Computed values

1. monoclinic HfO2 (P21/c), interstitial Ti, charge +4, atom: Ti with 5 O at 1.83 to 1.97 Å and 2 Hf at 2.62 to 2.83 Å, part of the defect: r2SCAN ΔSCF (remark: such values missed their lab check, which had only other elements) initial-state contribution to the Ti 2p core-level shift relative to substitutional Ti on the Hf site in charge state 0 0.15 eV